An O atom (neighbours Zn at 2.02 Å (which has 4 O), Zn at 2.06 Å (4 O), Zn at 2.08 Å (4 O), In at 2.13 Å (5 O); 2.32 Å from the defect) at an O vacancy (charge +2; the missing O was bonded to 3 In and 2 Zn; nearest metals Zn at 2.2 Å, In at 2.4 Å, In at 2.4 Å, Zn at 2.4 Å and In at 2.6 Å) in a-InZnO (In:Zn = 1:2) was studied in LAK ΔSCF on r2SCAN geometries (remark: not checked against measurements; a learned potential made the glass; without the cell's charged background, about 0.2 eV higher per unit of positive charge), where its O 1s core-level shift (CLS) from the mean O binding energy in the pristine film equals 0.53 eV.
substitutional Cl on Sc sites at the Σ5 (310)[001] STGB in L1₂ Al₃Sc (solute coverage 0.95 atoms/nm²) was studied in r2SCAN + Landauer transport (remark: this method missed its lab check on pure metals' clean boundaries; may not be converged), where its solute contribution to the specific grain boundary resistance equals 0.24 fΩ m², its specific resistance equals 2.03 fΩ m², its 1 − T̄ (T̄ = mean electron transmission probability) equals 54.0 % and its Landauer–Büttiker conductance per unit area equals 0.2662 ×10¹⁵ S/m².
A neutral Si atom on Ga's site in clean GaAs(001) with the c(4×4)β reconstruction (1.28 nm² supercell) was studied in r2SCAN+rVV10 (remark: this method missed its lab check), where its segregation energy from the ninth atomic layer to the third atomic layer (negative if favourable) equals -0.82 eV, its segregation energy from the ninth atomic layer to the fifth atomic layer (negative if favourable) equals -0.32 eV and its segregation energy from the ninth atomic layer to the seventh atomic layer (negative if favourable) equals -0.17 eV.
Within harmonic transition-state theory on r2SCAN+rVV10//rev-vdW-DF2, *AlHF₂ → *AlF₂ + *H on the Al/Co-terminated CoAl(110) facet (remark: the same calculation in rev-vdW-DF2 missed its lab check on barriers; the slab's lower magnetic state isn't used) is found to have a base-10 logarithm of the per-site reverse rate constant in s⁻¹ at 300 °C and unit coverages of 12.7 and a log10 of the reaction probability per gas-surface collision at 300 °C of 0.0.
Al(C₂H₅)Cl* decomposition to AlCl* + C₂H₅* on an Al-terminated γ-TiAl(110) slab was studied in rev-vdW-DF2 (remark: this method puts whole depositions too far uphill), where its reaction energy with each species adsorbed separately equals 0.36 eV.
Within PBEsol, polar Pca2₁ ZrO₂ containing Sc on 6.25% of cation sites together with compensating O-site vacancies on 1.56% of O sites (epitaxially strained to the (001) plane of the polar phase at -2% biaxial strain, in its own lowest-energy orientation, single Zr₃₀Sc₂O₆₃ SQS) (remark: not checked against measurements) is found to have an energy relative to the polar o-phase (Pca2_1) film of -24.0 meV per formula unit.
Within rev-vdW-DF2, Ru(PF2)(PF3)2 adsorbed on Ru(0001) is found to have a net QTAIM charge on the adsorbate of -0.28 e, a work function change upon adsorption at one adsorbate per 1.59 nm² of 0.43 eV and a largest harmonic frequency of the adsorbed species of 853 cm^-1.
Within HSE06, a sulfur-for-oxygen substitution (S_O) in bixbyite In₂O₃ (Ia-3, no. 206) (μ_tot(q = +6) = 0 μB, μ_tot(q = +5) = 1 μB) (remark: it has rearranged away from the named sites; the same atoms are lower as another defect; a lower electronic state was found; one charge is never the lowest (negative U); an unsure charge correction; one vibration describes it poorly; from an extrapolated curve; such values missed their lab check) is found to have a dimensionless Huang–Rhys coupling constant S for the defect relaxing in charge state +5 from its charge +6 geometry of 75.